Simulation summary

(100) G-phase Nb6Co16Si7 surface, top layer half a plane of Si, then Nb
functional: r2SCAN meta-GGA
azimuthally averaged tensile surface stress: 2.1 N/m

(110) Ca2IrO4 surface (#65), top layer half a plane of Ca, then O
functional: r2SCAN meta-GGA
azimuthally averaged tensile surface stress: -0.1 N/m